Computed values

r²SCAN on HSE06 geometries run on ordered Hf0.5Zr0.5O2 in Pc, Y–H defect pair (Y_Zr–H_i), polar orthorhombic phase, Hf and Zr in alternate (001) planes, charge -1, spin 1/2, about C1 symmetry, nucleus: O with 2 Hf at 2.13 to 2.28 Å and 2 Zr at 2.14 to 2.21 Å, 2.21 Å from the atom with the most spin (remark: this charge is never the stable one; the sign means little, as η is near 1) finished: eQV_zz/h at the ¹⁷O nucleus = 1.20 MHz
HSE06 hybrid DFT run on baddeleyite-type HfO2, Ti–N defect pair (Ti_Hf–N_i), charge 0, spin 1/2, about C1 symmetry, nucleus: O with 1 Ti at 2.04 Å and 2 Hf at 2.04 Å, 2.61 Å from the atom with the most spin (remark: this charge is never the stable one; the sign means little, as η is near 1) finished: eQV_zz/h at the ¹⁷O nucleus = -1.38 MHz, asymmetry parameter η = 0.94
r²SCAN on HSE06 geometries run on monoclinic Ga2O3, Fe–Zn defect pair (Fe_Ga–Zn_Ga), charge +1, spin 3/2, on the Ga site with 4 O at a mean 1.84 Å and the Ga site with 6 O at a mean 2.00 Å, about C1 symmetry, nucleus: O with 1 Fe at 1.90 Å and 3 Ga at 1.92 to 2.17 Å, 1.9 Å from the atom with the most spin (remark: the ground state is unsure) finished: eQV_zz/h at the ¹⁷O nucleus = -4.72 MHz, local spin population from Voronoi analysis = -0.029 electrons
r²SCAN on HSE06 geometries run on cubic Y2O3 in Ia-3, interstitial O next to interstitial O, charge +1, spin 1/2, about C1 symmetry, nucleus: O with 1 O at 1.46 Å and 3 Y at 2.22 to 2.37 Å, part of the defect, 3.72 Å from the atom with the most spin finished: eQV_zz/h at the ¹⁷O nucleus = -18.8 MHz, local spin population from Voronoi analysis = 0.002 electrons
r²SCAN on HSE06 geometries run on α-Al2O3, Si–Si defect pair (Si_Al–Si_Al), charge +1, spin 1/2, about C1 symmetry, nucleus: O with 1 Si at 1.73 Å and 3 Al at 1.89 to 2.10 Å, 1.73 Å from the atom with the most spin (remark: this charge is never the stable one; the sign means little, as η is near 1) finished: eQV_zz/h at the ¹⁷O nucleus = 2.87 MHz
r²SCAN on HSE06 geometries run on hexagonal La2O3, Fe atom occupying a La lattice site (Fe_La), charge +2, spin 7/2, about Cs symmetry, nucleus: O with 1 Fe at 1.91 Å and 3 La at 2.48 to 2.62 Å, 1.91 Å from the atom with the most spin, mean of 2 alike finished: eQV_zz/h at the ¹⁷O nucleus = -1.76 MHz, local spin population from Voronoi analysis = 0.218 electrons
r²SCAN on HSE06 geometries run on hafnon (HfSiO4), Al–Si defect pair (Al_Si–Si_Hf), charge -2, spin 1/2, about C1 symmetry, nucleus: O with 2 Si at 1.65 to 1.76 Å and 1 Hf at 2.35 Å, 1.76 Å from the atom with the most spin finished: eQV_zz/h at the ¹⁷O nucleus = -4.63 MHz, local spin population from Voronoi analysis = 0.050 electrons
r²SCAN on HSE06 geometries run on quartz (SiO2) in P3221, Mg–Sn defect pair (Mg_Si–Sn_Si), charge -1, spin 1/2, about C1 symmetry, nucleus: O with 2 Si at 1.61 to 1.63 Å, 4.64 Å from the atom with the most spin (remark: HSE06, which gave the structure, may spread the hole too far) finished: eQV_zz/h at the ¹⁷O nucleus = -4.96 MHz, local spin population from Voronoi analysis = 0.026 electrons
r²SCAN on HSE06 geometries run on ZrSiO4 in I41/amd, P on Si's site next to interstitial H, charge -1, spin 1/2, about C1 symmetry, nucleus: O with 1 Si at 1.61 Å and 2 Zr at 2.20 to 2.22 Å, 2.22 Å from the atom with the most spin (remark: this charge is never the stable one; the sign means little, as η is near 1) finished: eQV_zz/h at the ¹⁷O nucleus = 2.42 MHz
r²SCAN on HSE06 geometries run on rutile TiO2 in P42/mnm, Pt on Ti's site, charge -1, spin 1/2, about D2h symmetry, nucleus: O with 2 Ti at 1.87 to 1.88 Å and 1 Pt at 2.08 Å, 2.08 Å from the atom with the most spin, mean of 2 alike finished: eQV_zz/h at the ¹⁷O nucleus = -4.90 MHz, local spin population from Voronoi analysis = 0.041 electrons
r²SCAN on HSE06 geometries run on InGaZnO4 in P2/m, Zn on Ga's site next to a vacancy of O, Ga and Zn ordered in rows, charge 0, spin 1/2, on the O site with 2 Ga and 2 Zn at a mean 1.99 Å, about Cs symmetry, nucleus: O with 2 Ga at 1.87 to 1.95 Å and 2 Zn at 2.05 to 2.21 Å, 2.21 Å from the atom with the most spin, mean of 2 alike (remark: this charge is never the stable one; the sign means little, as η is near 1) finished: eQV_zz/h at the ¹⁷O nucleus = 3.16 MHz
r²SCAN on HSE06 geometries run on rutile SnO2 in P42/mnm, N–Sb defect pair (N_O–Sb_Sn), charge +1, spin 1/2, about Cs symmetry, nucleus: O with 3 Sn at 2.06 to 2.08 Å, 2.94 Å from the atom with the most spin, mean of 2 alike finished: eQV_zz/h at the ¹⁷O nucleus = 6.28 MHz, local spin population from Voronoi analysis = 0.014 electrons
r²SCAN on HSE06 geometries run on monoclinic ZrO2 in P21/c, Ge on Zr's site next to Ge on Zr's site, charge -1, spin 1/2, about C1 symmetry, nucleus: O with 3 Zr at 2.13 to 2.18 Å, 2.54 Å from the atom with the most spin (remark: this charge is never the stable one) finished: eQV_zz/h at the ¹⁷O nucleus = -0.67 MHz, local spin population from Voronoi analysis = 0.095 electrons
r²SCAN on HSE06 geometries run on rutile GeO2 in P42/mnm, N–N defect pair (N_O–N_O), charge 0, spin 1, about C2h symmetry, nucleus: O with 3 Ge at 1.88 to 1.90 Å, 2.69 Å from the atom with the most spin, mean of 4 alike finished: eQV_zz/h at the ¹⁷O nucleus = 7.61 MHz, local spin population from Voronoi analysis = 0.013 electrons
DD-PBE0 on HSE06 geometries run on bixbyite In2O3 in Ia-3, Al on In's site next to Mo on In's site, charge +1, spin 1, on the In site with 6 O at a mean 2.18 Å and the In site with 6 O at a mean 2.19 Å, about C1 symmetry, nucleus: O with 1 Mo at 2.01 Å, 1 Al at 2.15 Å and 2 In at 2.25 to 2.28 Å, 2.01 Å from the atom with the most spin (remark: the sign means little, as η is near 1) finished: eQV_zz/h at the ¹⁷O nucleus = -2.63 MHz
r²SCAN on HSE06 geometries run on rock salt MgO, Li atom occupying a Mg lattice site (Li_Mg), charge 0, spin 1/2, about C4v symmetry, nucleus: O with 5 Mg at 2.06 to 2.09 Å and 1 Li at 2.15 Å, 3.0 Å from the atom with the most spin, mean of 4 alike (remark: HSE06, which gave the structure, may spread the hole too far) finished: eQV_zz/h at the ¹⁷O nucleus = -0.93 MHz, local spin population from Voronoi analysis = 0.048 electrons